Cs2AgIrCl6 (Fm-3m, No. 225) by r2SCAN+rVV10 shifted to the HSE06 gap => direct absorption at 589 nm 0.00 per μm, efficiency of an ideal solar cell 0.5 μm thick by direct absorption 3.0 %
TiMnCoSi (No. 216) by r2SCAN shifted to the HSE06 gap => direct absorption at 589 nm 9.0 per μm, efficiency of an ideal solar cell 0.5 μm thick by direct absorption 23.1 %
Cs<sub>2</sub>NiGeBr<sub>6</sub> (No. 225) by r2SCAN+U+rVV10 shifted to the HSE06 gap => direct absorption at 589 nm 0.00 per μm, efficiency of an ideal solar cell 0.5 μm thick by direct absorption 13.5 %
LiYNiGe (No. 216) by r2SCAN shifted to the HSE06 gap => direct absorption at 589 nm 60 per μm, efficiency of an ideal solar cell 0.5 μm thick by direct absorption 17.4 %
Yb<sub>2</sub>MgS<sub>4</sub> (No. 227) by r2SCAN shifted to the HSE06 gap => direct absorption at 589 nm 0.00 per μm, efficiency of an ideal solar cell 0.5 μm thick by direct absorption 16.1 %
cubic cesium lead bromide (No. 221) by r2SCAN+rVV10 shifted to the HSE06 gap => direct absorption at 589 nm 0.00 per μm, efficiency of an ideal solar cell 0.5 μm thick by direct absorption 18.7 %
CsKTlBi (No. 216) by r2SCAN+rVV10 shifted to the HSE06 gap => direct absorption at 589 nm 54 per μm, efficiency of an ideal solar cell 0.5 μm thick by direct absorption 0.3 %
Er<sub>2</sub>CdS<sub>4</sub> (No. 227) by r2SCAN shifted to the HSE06 gap => direct absorption at 589 nm 0.16 per μm, efficiency of an ideal solar cell 0.5 μm thick by direct absorption 12.4 %
Sr<sub>2</sub>ScVO<sub>6</sub> (No. 225) by r2SCAN shifted to the HSE06 gap => direct absorption at 589 nm 0.00 per μm, efficiency of an ideal solar cell 0.5 μm thick by direct absorption 4.5 %
TaAu<sub>3</sub>Po<sub>4</sub> (No. 215) by r2SCAN+rVV10 shifted to the HSE06 gap => direct absorption at 589 nm 18 per μm, efficiency of an ideal solar cell 0.5 μm thick by direct absorption 25.0 %
Tl<sub>3</sub>TeF (No. 221) by r2SCAN+rVV10 shifted to the HSE06 gap => direct absorption at 589 nm 53 per μm, efficiency of an ideal solar cell 0.5 μm thick by direct absorption 5.1 %
full-Heusler Fe<sub>2</sub>TaAl (No. 225) by r2SCAN shifted to the HSE06 gap => direct absorption at 589 nm 16 per μm, efficiency of an ideal solar cell 0.5 μm thick by direct absorption 26.7 %